Compound	Space group	Case	Functional	Remark	Result
Ru(0001)-(2×2) with 0.25 ML of O in hcp sites	-	O atom (bonded to C, and to Ru of the surface) of intact adsorbed HCOOH, at a coverage of 0.99/nm²	RPBE ΔSCF on r2SCAN+rVV10 geometries	not checked against measurements	BE(O 1s) + Φ(adsorbate-free surface) − BE(O 1s, O bonded to C in HCOOH gas) -1.65 eV
Mo at the coincidence boundary between Ru (0001) and trigonal α-quartz SiO2 (0001) terminated by O	-	on the most strongly compressed Ru site, 0.82 nm²/solute, 13:4 matched surface cells, rotated 13.9°, SiO2 strained by -0.9%/-0.9%	r2SCAN meta-GGA	not checked against measurements; an idealized interface, with no sites tried inside the SiO2	segregation energy from substitutional solution in bulk ruthenium (negative when the solute is bound) -0.79 eV
Al3Nb (niobium trialuminide)	I4/mmm, tetragonal	Nb randomly substituted for Al, 3.1 point defects per 100 sites of the D0₂₂ lattice, corresponding to 4% of the aluminum sites	r2SCAN on PBEsol geometries	-	electronic density of states at the Fermi energy, N(EF) 0.17 states/(eV atom)
dissociation of adsorbed WO2I2 into adsorbed WOI2 and O on W(110)	-	-	harmonic transition-state theory on rev-vdW-DF2	this method missed its lab check on barriers	log10 kf(200 °C) in s⁻¹ 6.4; log10 kf(300 °C) in s⁻¹ 7.6; log10 kf(400 °C) in s⁻¹ 8.4; base-10 logarithm of the per-site reverse rate constant in s⁻¹ at 300 °C and unit coverages 4.0; log10 of the reactive sticking probability at 300 °C 0.0
the (31-44) twin boundary in WC-type MoP	-	-	r2SCAN + Landauer transport	this method missed its lab check on pure metals' clean boundaries	area-normalized resistance 1.81 fΩ m²; mean electron reflectivity 55.6 %; areal Landauer conductance 0.3069 ×10¹⁵ S/m²
fifth transition state in the aqueous cleavage of the Si-N bond of Si(NH2)2F-NHSiH3 (a cluster model of silicon nitride) by F⁻	-	3 further explicit waters, etchant at 1 mol/L, associative path; at this point: Si-N breaks	B3LYP-D4/C-PCM	-	length of the Si–N bond to the leaving group 2.475 Å; magnitude of the imaginary frequency ν‡ 107 cm⁻¹
amorphous InGaZnO4	-	O atom (bonded to 1 In, 2 Ga and 1 Zn; 4.00 Å from the defect) at interstitial H (charge +1; as a hydroxyl; nearest metals Zn at 2.4 Å, Zn at 2.5 Å, Zn at 2.5 Å, In at 2.7 Å and Ga at 2.9 Å)	r2SCAN meta-GGA	such values missed their lab check; a learned potential made the glass	C_Q(¹⁷O) 3.28 MHz; asymmetry parameter of the nuclear quadrupole interaction 0.39
isolated neutral I–Lu diatomic system	-	minimum-energy electronic state among those found	scalar-relativistic r2SCAN	-	relative energy E_rel of the second-lowest vs. the lowest electronic configuration found at 0.4 Å 0.09 eV; relative energy E_rel of the second-lowest vs. the lowest electronic configuration found at 0.5 Å 0.85 eV; relative energy E_rel of the second-lowest vs. the lowest electronic configuration found at 1.1 Å 0.40 eV; relative energy E_rel of the second-lowest vs. the lowest electronic configuration found at 1.2 Å 0.74 eV; relative energy E_rel of the second-lowest vs. the lowest electronic configuration found at 1.3 Å 0.70 eV; relative energy E_rel of the second-lowest vs. the lowest electronic configuration found at 1.4 Å 0.48 eV
(2×2) phase of fcc-site O on Ir(111) at 1/4 ML coverage	-	C atom (in CH; bonded to H, and to O and Ir of the surface) of reacted CH2 (split into CH (on Ir and O) and H (on Ir)), at a coverage of 0.98/nm²	RPBE ΔSCF on r2SCAN+rVV10 geometries	other products may be lower	C 1s core-electron binding energy (CEBE) from EF on a scale anchored to one measured line 285.13 eV
a-In–Ga–Zn–O with cation ratio In:Ga:Zn = 1:1:4	-	Zn atom (neighbours O at 1.95, 1.96 and 1.99 Å; H at 1.67 Å; nearest metal Zn at 2.79 Å; 1.67 Å from the defect) at interstitial H (charge -1; as H on metal; nearest metals Zn at 1.7 Å, Zn at 1.8 Å, Zn at 2.2 Å, Zn at 2.7 Å and Zn at 2.9 Å)	HSE06 ΔSCF on r2SCAN geometries	not checked against measurements; a learned potential made the glass; usually not the lowest form at this charge; without the cell's charged background, about 0.2 eV higher per unit of positive charge	zinc 2p core-level binding energy minus its mean value in the film without defects 0.13 eV
acetone adsorbed on bare NiSi(010), in the setting Pnma, whose b is the shortest axis	-	associative (non-dissociative) adsorption at 0.89 nm⁻²	rev-vdW-DF2	the thin slab distorts; the surface is metastable, as it has a lower form	length of the shortest adsorbate-to-surface O-Si bond 1.67 Å
NH2/NH3-terminated AlN(0001) (3:1, one adsorbate on each top Al atom)	-	Al atom (bonded to 3 C, and to N of the surface) of intact adsorbed AlMe3, at a coverage of 1.00/nm²	r2SCAN on r2SCAN+rVV10 geometries	the slab has an unscreened polarization field	ground-state Bader charge of Al 2.30 e; Bader charge on Al in the core-hole state, including the charge of the hole 2.34 e; Bader electrons gained by the adsorbate upon core-hole creation (overestimates the charge transfer) 0.21
the gas-phase ligand exchange RhCl(PF3)2 + SiH2Cl2 → RhH(PF3)2 + SiHCl3	-	-	ωB97M-V//ωB97X-D3(BJ)	not checked against measurements	enthalpy change at 298 K from the separated reactants to the singlet activated complex of step 1 of 2 -62.9 kJ/mol
a shorted capacitor of wurtzite AlN (0001) between Pd(110) electrodes	-	8 cation planes thick, fcc Pd strained to fit the film, abrupt single-domain model	PBEsol with a finer k-mesh on r2SCAN+rVV10 geometries	the same calculation in HSE06 missed its lab check	n-type Schottky barrier with polarisation pointing away from the interface 3.28 eV; n-type SBH (polarization into the interface) 2.46 eV; Φp (P pointing away from the interface) 0.91 eV; hole barrier height for polarization directed toward the interface 1.73 eV
LuPdIn	P-62m, hexagonal	-	RPBE	not checked against measurements	a-axis ρ₀λ figure of merit in the constant-mean-free-path approximation 21.9 ×10⁻¹⁶ Ω m²; resistivity–mean free path product for transport along c, constant-λ approximation 9.72 ×10⁻¹⁶ Ω m²; product of bulk resistivity and electron mean free path, averaged over current directions, with constant mean free path 15.4 ×10⁻¹⁶ Ω m²
a-In-Zn-O (cation ratio In:Zn = 1:5)	-	O atom (of those within 4 Å) whose 1s level changes most at an O vacancy (charge 0)	HSE06 ΔSCF on r2SCAN geometries	not checked against measurements; a learned potential made the glass; some sites may ionize in a larger cell	O 1s core-level shift (CLS) averaged over 8 sites and referenced to the mean O binding energy in the defect-free film 0.10 eV; O 1s core-level shift (CLS) from the mean O 1s BE of the defect-free film, minimum across 8 sites -0.56 eV; O 1s core-level shift (CLS) from the mean O 1s BE of the defect-free film, maximum across 8 sites 0.55 eV; dispersion (1 s.d.) of oxygen 1s core-level shifts among 8 sites 0.32 eV; O 1s core-level binding energy shift relative to the O average in the defect-free film, averaged over the 3 sites bonded to 1 In and 3 Zn 0.35 eV; O 1s XPS binding-energy shift from the element's average in the defect-free film (mean over the 3 sites 4-fold coordinated by Zn) 0.06 eV